Simulation summary

When P-4m2 GaAlAs₂ doped with 1.4×10²¹ cm⁻³ C (6.25% of the As sites) (ordered alloy, periodic array of neutral dopants, at the undoped r2SCAN lattice, site symmetry mm2) is calculated with r2SCAN (remark: not checked against measurements), the mean nearest-neighbor distance of C is 2.042 Å, the shortest nearest-neighbor distance of C is 2.022 Å, the longest nearest-neighbor distance of C is 2.062 Å, the displacement of C from the lattice site is 0.03 Å and the mean nearest-neighbor distance of the replaced atom in the undoped host is 2.457 Å. When cubic BN (F-43m) with C on 6.25% of the B sites (5.3×10²¹ cm⁻³) (periodic array of neutral dopants, at the undoped r2SCAN lattice, site symmetry 3m) is calculated with r2SCAN (remark: not checked against measurements), the mean nearest-neighbor distance of C is 1.605 Å, the shortest nearest-neighbor distance of C is 1.462 Å, the longest nearest-neighbor distance of C is 2.034 Å, the displacement of C from the lattice site is 0.30 Å, the magnetic moment per dopant is 1 μB and the mean nearest-neighbor distance of the replaced atom in the undoped host is 1.563 Å. We ran r2SCAN on bulk BP (F-43m) in which C substitutes for 3.12% of the P (N_C = 1.3×10²¹ cm⁻³) (periodic array of neutral dopants, at the undoped r2SCAN lattice, site symmetry -43m) (remark: not checked against measurements) and found that its mean nearest-neighbor distance of C is 1.721 Å, its displacement of C from the lattice site is 0.00 Å and its mean nearest-neighbor distance of the replaced atom in the undoped host is 1.964 Å. We ran r2SCAN on C-substituted Si₃Ge (P-4m2, 1.56% of Ge atoms replaced, dopant density 1.9×10²⁰ cm⁻³) (ordered alloy, periodic array of neutral dopants, at the undoped r2SCAN lattice, site symmetry -42m) (remark: not checked against measurements) and found that its mean nearest-neighbor distance of C is 2.017 Å, its displacement of C from the lattice site is 0.00 Å and its mean nearest-neighbor distance of the replaced atom in the undoped host is 2.396 Å.